First-principles data

Crystal; Symmetry; Case; Method; Remark; Result
diffusion of the Al vacancy along the Σ3 (112)[1-10] symmetric tilt grain boundary in L12 Al3Sc; -; -; PBEsol; not checked against measurements; "migration barrier (along [1-10]) 0.90 eV; migration barrier (along [11-1]) 0.79 eV; migration barrier in the easiest direction minus the bulk's -0.20 eV; migration barrier in the easiest direction minus the bulk's, plus the segregation energy -0.40 eV"
SiCl₃N(CH₃)₂(ads) on hex. MoSi₂(101̄1) (Si-term.); -; -; rev-vdW-DF2; this method missed its lab check on binding energies; "harmonic free energy of adsorption at 10 Pa (200 °C) 0.68 eV; harmonic free energy of adsorption at 10 Pa (300 °C) 0.95 eV; harmonic free energy of adsorption at 10 Pa (400 °C) 1.21 eV"
indium gallium zinc oxide; P2/m; Tc replacing Ga, ordered cations, ground-state configuration in each charge state; HSE06; "the supercell may bias an open shell's anisotropy; not checked against measurements"; "slope of the formation energy with tensile biaxial strain in the (001) plane (charge 0) -101 meV/%; slope of the formation energy with tensile strain under uniaxial stress along [100] (charge 0) 2 meV/%"
bare (110) face of RuAl; -; "Si atom (in H4NSi3; bonded to 2 H and N, and to Ru of the surface) of reacted trisilylamine (split into H4NSi3 (on Al and Ru) and 5 × H (on Ru)), adsorption density 1.00 nm⁻²"; PBEsol ΔSCF on r2SCAN+rVV10 geometries; "its lab check passed, but had no case like this; other products may be lower"; core-level Si 2p3/2 binding energy (from the Fermi level, calibrated to one measured line) 99.41 eV
amorphous gallium-zinc oxide (1:2 Ga:Zn); -; "Ga atom (bonded to 4 O; 3.24 Å from the defect) at an O vacancy holding one H (charge -1; as H on metal; the missing O was bonded to 2 Ga and 1 Zn; nearest metals Zn at 1.6 Å, Ga at 1.8 Å, Zn at 3.0 Å, Ga at 3.2 Å and Zn at 3.3 Å)"; r2SCAN; "such values missed their lab check; a learned potential made the glass; metals trap two of the electrons, and in HSE06 such forms are almost never as stable as charge +1"; "quadrupole coupling C_Q of ⁷¹Ga 23.5 MHz; field-gradient asymmetry η 0.14"
H-terminated Si₀.₇₅Ge₀.₂₅(001)-(2×1), pseudomorphically strained to Si (−1.0%); -; reaction H* + H* → H2(g) (recombinative desorption) at the two atoms of one dimer (Si-H and Si-H), lateral cell area of 2.36 nm²; r2SCAN+rVV10; "not checked against measurements; one random arrangement of the alloy"; "reaction energy (to the separated products) 2.18 eV; reaction energy (to the adsorbed products, before desorption) 2.14 eV; desorption energy of the gaseous product 0.05 eV"
Al₃Ni₂; P3̄m1; chemical (antisite) disorder, chemical long-range order 0.90 on a scale from 0 for random to 1 for ordered; r2SCAN on PBEsol geometries; -; "density of states at the Fermi level 0.29 states/(eV atom); energy above the perfect crystal 0.077 eV/atom"
wurtzite cadmium(II) selenide; -; interstitial F, μi = μi(pure element) for every species; HSE06; "a lower state may be missing; not checked against measurements"; "formation energy with Fermi level in mid gap -1.67 eV; most stable charge with Fermi level in mid gap -1 e; formation energy with Fermi level at valence band top (charge +1) -1.47 eV; formation energy with Fermi level at valence band top (charge -1) -0.88 eV"
the gas-phase dissociative electron attachment e⁻ + AcOH → HOCO⁻ + CH3; -; parent molecule: acetic acid; B2GP-PLYP-D3(BJ)//ωB97X-D3(BJ); not checked against measurements; thermochemical threshold energy at 0 K 2.57 eV
pseudomorphic Ni on clean Ta-terminated θ-TaN(0001); -; -; rev-vdW-DF2; the same calculation in r2SCAN+rVV10 missed its lab check on wetting; "energy per atom to add monolayer 1 from the unstrained bulk metal (negative if it wets) -0.54 eV; energy per atom to add monolayer 2 from the unstrained bulk metal 0.67 eV; energy per atom to add monolayer 3 from the unstrained bulk metal 0.42 eV; change in surface energy from the first monolayer, against the bulk metal -1.16 J/m²"
O vacancy near the interface of HfO₂ on SiO₂ on Si(001); -; 4.5 Å into the amorphous HfO2 from interface 2, the first interface of SiO2 with HfO2, at a site bonded to 3 Hf, Fermi level at the VBM of Si, against O2 molecules; HSE06; "one site in one model; not converged with the cell's size; a lower structure may be missing; not checked against measurements"; formation energy (charge +2) 3.48 eV
amorphous indium-zinc oxide (1:3 In:Zn); -; "O atom (bonded to 4 Zn; 3.26 Å from the defect) (the lower in coupling of 2 such) at an O vacancy holding one H (charge -1; as H on metal; the missing O was bonded to 1 In and 3 Zn; nearest metals Zn at 1.5 Å, Zn at 2.0 Å, Zn at 2.1 Å, In at 2.1 Å and In at 3.5 Å)"; HSE06 on r2SCAN geometries; "such values missed their lab check; a learned potential made the glass; it may ionize in a larger cell; metals trap two of the electrons, and in HSE06 such forms are almost never as stable as charge +1"; quadrupole coupling C_Q of ¹⁷O -1.83 MHz